crystal, case, functional, remark, number of spin-up minus spin-down electrons with the atoms 1.3 Å apart
"Kr–Rb pair (neutral atoms, isolated)", "different orbitals for different spins, lowest state found", scalar-relativistic PBE0, unlike r2SCAN's, 1